Simulation summary

formula	symmetry	system	method	remark	¹⁷O quadrupolar coupling constant CQ [MHz]
monoclinic hafnium dioxide	P2₁/c	tantalum–nitrogen defect pair (Ta_Hf–N_O), charge -1, spin 1/2, on the O site with 4 Hf at a mean 2.20 Å, about C1 symmetry, nucleus: O with 2 Hf at 2.03 to 2.12 Å and 1 Ta at 2.09 Å, 2.09 Å from the atom with the most spin	DD-PBE0 on HSE06 geometries	the sign means little, as η is near 1	-1.38